DFT results

non-crystalline InGaZnO₄ formed by cooling at 3 kelvin per picosecond, Ga atom (bonded to 4 O; 3.00 Å from the defect) at an O vacancy holding one H (charge +1; as H on metal; the missing O was bonded to 1 In, 1 Ga and 2 Zn; nearest metals Zn at 1.7 Å, Zn at 1.8 Å, Ga at 2.1 Å, In at 3.0 Å and Zn at 3.2 Å)
functional: r2SCAN meta-GGA
remark: not checked against measurements; a learned potential made the glass; includes a lasting rearrangement of the glass; without the cell's charged background, about 0.2 eV higher per unit of positive charge; with the core hole its sign may differ
Ga 1s XPS binding energy shift (initial-state approximation) referenced to the mean of all Ga sites in the defect-free film: -0.25 eV
initial-state contribution to the Ga 1s binding energy shift, referenced to the same atom with no defect present: -0.06 eV